compound & space group & system & method & remark & result \\
\hline
threefold-coordinated Si atom with one dangling bond and three O neighbours, near the interface between SiO$_2$ and Si$_{0.75}$Ge$_{0.25}$(001) strained to the Si lattice & - & 3.6 Å into the amorphous SiO2 from interface 2, total charge 0, reaction: Si-H → bare Si + H on a nearby anion & HISS & one path at one site in one model; the same calculation in HSE06 missed its lab check & forward barrier 4.07 eV; reverse barrier 1.38 eV; reaction energy (final less initial state) 2.69 eV \\
cubic elemental silver & Fm$\bar{3}$m & substitutional Al dopant (Al$_{\mathrm{Ag}}$) & LAK + defect scattering theory & - & residual resistivity in the dilute limit 3.12 μΩ cm per at.% \\
gaseous MgH(OEt) & - & name: ethoxohydridomagnesium & ωB97M-V//ωB97X-D3(BJ) & not checked against measurements & vertical ionization energy 9.44 eV; adiabatic ionization energy 8.92 eV; adiabatic electron affinity 0.09 eV; anion vertical detachment energy 0.67 eV \\
amorphous 10:1:1 indium-gallium-zinc oxide & - & In atom (with a share of the trapped electrons; neighbours O at 2.06, 2.15, 2.30 and 2.40 Å; H at 1.75 Å; nearest metal Ga at 3.24 Å; 1.75 Å from the defect) at an O vacancy holding one H (charge -1; as H on metal; the missing O was bonded to 3 In; nearest metals Ga at 1.6 Å, In at 2.1 Å, In at 2.1 Å, In at 2.2 Å and In at 3.9 Å) & HSE06 ΔSCF on r²SCAN geometries & not checked against measurements; a learned potential made the glass; it may ionize in a larger cell; metals trap two of the electrons, and in HSE06 such forms are almost never as stable as charge +1; without the cell's charged background, about 0.2 eV higher per unit of positive charge & core-level In 3d binding-energy shift (relative to its element's mean in the defect-free film) -0.07 eV \\
amorphous In-Ga-O with In:Ga = 2:1 & - & In atom (neighbours O at 2.10, 2.21, 2.22, 2.22 and 2.33 Å; H at 1.88 Å; nearest metal Ga at 3.04 Å; 1.88 Å from the defect) at an O vacancy holding two H (charge 0; as two H on metals; the missing O was bonded to 3 In and 1 Ga; nearest metals Ga at 1.9 Å, In at 2.2 Å, In at 2.3 Å, In at 2.5 Å and In at 3.4 Å) & HSE06 ΔSCF on r²SCAN geometries & not checked against measurements; a learned potential made the glass & core-level In 3d binding-energy shift (relative to its element's mean in the defect-free film) 0.43 eV \\
free-standing (001) slab of polar orthorhombic (Pca21) Hf$_{0.5}$Zr$_{0.5}$O$_2$ with 8 cation layers & - & P along c, Hf and Zr ordered on alternate planes, 1×2 in-plane supercell, transfer of 1 O²⁻ per 53 Å² from the negative side to the positive side & r²SCAN+rVV10 & not checked against measurements & effective coordination number in cation layer 7 (counted from the polarization's positive face) 6.4; effective coordination number in cation layer 8 (counted from the polarization's positive face) 5.1 \\
MoCl$_4$* + H* → MoCl$_3$* + HCl* on Si-terminated Mo$_3$Si(110) & - & - & RPBE//rev-vdW-DF2 & the saddle is only one stage's, and another may be higher; DFT didn't follow the whole path & activation barrier from the separately adsorbed reactants 0.96 eV \\
Sc–Rb pair (neutral atoms, isolated) & - & pair energy minus the sum of the isolated-atom energies, lowest state found & scalar-relativistic MP2 & not checked against measurements & interaction energy (1.5 Å apart) 22.63 eV; interaction energy (1.6 Å apart) 16.18 eV; interaction energy (1.8 Å apart) 8.391 eV; interaction energy (2 Å apart) 4.459 eV; interaction energy (2.2 Å apart) 2.625 eV; interaction energy (2.4 Å apart) 1.715 eV \\